## Zr2Ta2O9 (Cmmm, No. 65)
HSE06 results
ΔE_f: -3.2 eV/atom

## ZnAl2Te4 (I-4)
HSE06 results
ΔE_f: -0.6 eV/atom

## ZnInOF3 (Amm2)
r2SCAN+rVV10 results
ΔE_f: -2.4 eV/atom

## LaAsO (C2/m)
r²SCAN results
ΔE_f: -2.4 eV/atom